Y2RuNiGa4 (Amm2), point defect Ta_{Y} (next to 10 Ga and 3 Ni), 1 out of 8 / BEEF-vdW / density of states within about 0.4 eV of the Fermi level: 0.608 states/eV per atom
Mg4IrCu (P4/mmm) / optPBE-vdW / density of states within about 0.4 eV of the Fermi level: 0.305 states/eV per atom
TiV2Mn (Immm), neutral V-on-Mn antisite, 36-atom cell / HISS / density of states within about 0.4 eV of the Fermi level: 0.682 states/eV per atom
Mg2IrSi2 (P4/mbm), point defect V_{Ir} (q = 0), supercell of 40 atoms / r2SCAN / density of states within about 0.4 eV of the Fermi level: 0.192 states/eV per atom
Hf2RhAl3 (R-3m), neutral Rh-on-Hf antisite, 24-atom cell / optB86b-vdW / density of states within about 0.4 eV of the Fermi level: 0.661 states/eV per atom
L12 TaIr3, point defect Sc_{Ta}, 1 out of 8 / PBEsol / density of states within about 0.4 eV of the Fermi level: 0.474 states/eV per atom
CoPdGe2Si2 (R3m), Al substituting for Si (4-fold site), 1 in 8 / HSE06 / density of states within about 0.4 eV of the Fermi level: 0.205 states/eV per atom
Co2Pt3NiCu2 (P-1) / HSE06 / density of states within about 0.4 eV of the Fermi level: 0.300 states/eV per atom / spin polarisation near the Fermi level: -20.55 % / largest spin moment on one atom: 2.257 μB
A15 Nb3Pt (Pm-3n) / r2SCAN+SOC / density of states within about 0.4 eV of the Fermi level: 1.044 states/eV per atom
Mg2Sc2Pd5Pt7 (I-42m) / PBEsol / density of states within about 0.4 eV of the Fermi level: 0.783 states/eV per atom / energy of mixing from MgScPd6 and MgScPt6 in the P4/mmm structure: -4.457 meV/atom
Ni4CuIn (F-43m), point defect N_{i} (q = 0), supercell of 24 atoms / BLYP (remark: not the ground state; doubtful) / density of states within about 0.4 eV of the Fermi level: 0.954 states/eV per atom
HfWNbC3 (P3m1), point defect N_{C} (next to 3 Hf and 3 W), dopant: N, 3.7% / MS0 / density of states within about 0.4 eV of the Fermi level: 0.327 states/eV per atom
Y8CuTe4Se3 (R-3m) / TM / density of states within about 0.4 eV of the Fermi level: 0.484 states/eV per atom
Mg12RhIn3 (P4/mmm), Ga substituting for In (site 2 of 2), 1 in 6 / LAK / density of states within about 0.4 eV of the Fermi level: 0.403 states/eV per atom
CaNi4Al8 (C2/m), neutral Ca-on-Ni antisite, 26-atom cell / LDA / density of states within about 0.4 eV of the Fermi level: 0.343 states/eV per atom
RuPd3Si4 (Pm) / PBEsol / density of states within about 0.4 eV of the Fermi level: 0.279 states/eV per atom
UPd5Al2 (Fmmm), point defect N_{i} (q = 0), supercell of 32 atoms / PBEsol / density of states within about 0.4 eV of the Fermi level: 0.963 states/eV per atom / spin polarisation near the Fermi level: 64.18 % / net spin moment of the cell: 6.924 μB / largest spin moment on one atom: 1.768 μB
Ta2V3Sn (P63/mmc), Ga substituting for Sn, 16.7% Ga / r2SCAN+D3(BJ)-ATM / density of states within about 0.4 eV of the Fermi level: 1.070 states/eV per atom
MoPd4 (I4/m), point defect V_{Mo} (q = 0), supercell of 30 atoms / HISS / density of states within about 0.4 eV of the Fermi level: 0.545 states/eV per atom
rock-salt HfN, point defect Re_{Hf}, 1 out of 16 / MS-PBEl / density of states within about 0.4 eV of the Fermi level: 0.303 states/eV per atom
CrO2 (Pnma), S substituting for O (site 2 of 2), 6.25% S / LAK / density of states within about 0.4 eV of the Fermi level: 0.326 states/eV per atom / spin polarisation near the Fermi level: 99.79 % / net spin moment of the cell: 16 μB / largest spin moment on one atom: 2.438 μB
VTi3C3N (R3m), point defect O_{N}, 1 out of 4 / TM / density of states within about 0.4 eV of the Fermi level: 0.365 states/eV per atom
Au (Fm-3m), Ca substituting for Au, 6.25% Ca / LDA / density of states within about 0.4 eV of the Fermi level: 0.295 states/eV per atom
Ca3Nb3Ir6Al2Zn (F222) / PBEsol+SOC / density of states within about 0.4 eV of the Fermi level: 0.647 states/eV per atom / energy of mixing from CaNbIr2Al and CaNbIr2Zn in the I-4m2 structure: -4.283 meV/atom